{"compound": "GaInO3", "space_group": "R3c", "method": "PBEsol", "m_e* [m_e]": 0.18}
{"compound": "GaAlIn₂Te₆", "space_group": "P1, triclinic", "method": "mBJ", "m_e* [m_e]": 0.27}
{"compound": "ordered Sc₀.₈In₀.₂N", "space_group": "I4/m, tetragonal", "method": "PBEsol", "m_e* [m_e]": 0.56}
{"compound": "LiScAlNbO6", "space_group": "Pm", "method": "r2SCAN", "remark": "doubtful", "m_e* [m_e]": 4.79}
{"compound": "AlB5N6", "space_group": "P-62m", "system": "+3% uniaxial strain along [1-100]", "method": "rev-vdW-DF2", "remark": "doubtful", "m_e* [m_e]": 1.02}
{"compound": "CsSbP2O8", "space_group": "P-3", "system": "-0.8% uniaxial strain along [0001]", "method": "optB88-vdW", "m_e* [m_e]": 1.13}
{"compound": "Zn₂Cd₃Mg₃O₈", "space_group": "Pmm2, orthorhombic", "system": "(001) plane strained biaxially by -1.5%", "method": "PBE", "m_e* [m_e]": 0.19}
{"compound": "Na₂SiMoO₆", "space_group": "R3̄, rhombohedral", "method": "LAK", "remark": "doubtful", "m_e* [m_e]": 0.85}
{"compound": "TiO2(B)", "space_group": "C2/m", "system": "+3.6% uniaxial strain along [010], other dimensions held", "method": "GFN1-xTB (tight binding)", "remark": "doubtful", "m_e* [m_e]": 2.80, "observed": "unstrained TiO2 (anatase, I41/amd): electron mass 1 m_e (approximate)"}
{"compound": "In₂GaLaO₆", "space_group": "R3, rhombohedral", "method": "r²SCAN+rVV10", "m_e* [m_e]": 0.27}
{"compound": "Al₂S₂Te", "space_group": "I4₁md, tetragonal", "method": "r2SCAN", "m_e* [m_e]": 0.50}
{"compound": "BiLiCl₄", "space_group": "C2/m, monoclinic", "method": "optB88-vdW", "remark": "doubtful", "m_e* [m_e]": 0.76}
{"compound": "ZnPbGeSe₄", "space_group": "I4̄, tetragonal", "method": "rev-vdW-DF2", "m_e* [m_e]": 0.88}
{"compound": "YAl4BN6", "space_group": "P3m1", "method": "rSCAN", "m_e* [m_e]": 0.39}
{"compound": "NaAs", "space_group": "P212121", "system": "at 1 GPa", "method": "LDA", "m_e* [m_e]": 0.27}
{"compound": "W3MoSe6Te2", "space_group": "Pm", "system": "-2.4% biaxial strain in the (001) plane, other dimensions held", "method": "PBE", "remark": "doubtful", "m_e* [m_e]": 0.40}
{"compound": "TiHgO₃", "space_group": "R3̄c, rhombohedral", "system": "-1% uniaxial deformation along [11̄00]", "method": "PBEsol", "m_e* [m_e]": 0.42}
{"compound": "Cs₂Ge₂Cl₃Br₃", "space_group": "Cm, monoclinic", "system": "2 GPa", "method": "PBE", "m_e* [m_e]": 0.13}
{"compound": "FeOCl-type TiNBr", "method": "r²SCAN+rVV10", "remark": "doubtful", "m_e* [m_e]": 0.39}
{"compound": "TiHfSr₂O₆", "space_group": "I4/m, tetragonal", "method": "revPBE", "remark": "doubtful", "m_e* [m_e]": 0.81}
{"compound": "TiBi₂PbO₆", "space_group": "R3, rhombohedral", "method": "r2SCAN", "m_e* [m_e]": 0.94}
{"compound": "Ge₂ZrTiO₆", "space_group": "P4/mmm, tetragonal", "method": "PBE", "m_e* [m_e]": 0.27}
{"compound": "ordered In₀.₅Al₁.₅O₃", "space_group": "Cm, monoclinic", "system": "using the InGa₃O₆ cell parameters", "method": "vdW-DF2", "m_e* [m_e]": 0.30}
{"compound": "ordered Sn₀.₂₅Si₀.₇₅O₂", "space_group": "P2/m, monoclinic", "system": "-1.5% uniaxial deformation along [001]", "method": "r2SCAN", "m_e* [m_e]": 0.44}
{"compound": "Ga4Al2P3As3", "space_group": "P3m1", "method": "PBEsol", "m_e* [m_e]": 0.12}
{"compound": "orthorhombic tridymite (SiO₂)", "space_group": "C222₁, orthorhombic", "system": "under uniaxial strain of +4.5% in the [010] direction, other dimensions fixed", "method": "revPBE", "m_e* [m_e]": 0.57, "observed": "SiO2 (amorphous): electron mass 0.5 m_e (film, tunnelling effective mass, thermally grown thin oxide, Fowler-Nordheim tunnelling)"}
{"compound": "rhombohedral CsGeI₃", "method": "PBEsol", "m_e* [m_e]": 0.23}
{"compound": "PbGeTi₂O₆", "space_group": "P4/mmm, tetragonal", "method": "PBEsol", "remark": "doubtful", "m_e* [m_e]": 0.64}
{"compound": "PtCdH₆", "space_group": "R3̄, rhombohedral", "method": "LDA", "m_e* [m_e]": 0.36}
{"compound": "ordered Hf₀.₂₅Zr₀.₇₅O₂", "space_group": "Pmm2, orthorhombic", "system": "-2.4% uniaxial deformation along [010]", "method": "PBEsol", "m_e* [m_e]": 0.80}
{"compound": "CdAl2O4", "space_group": "Fd-3m", "system": "on the lattice of CdGa2O4", "method": "LAK", "m_e* [m_e]": 0.31}
{"compound": "8H-ZnS", "space_group": "P6₃mc, hexagonal", "method": "mBJ", "m_e* [m_e]": 0.27, "observed": "ZnS (phase not stated): electron mass 0.27 m_e (300 K, zincblende and wurtzite not distinguished)"}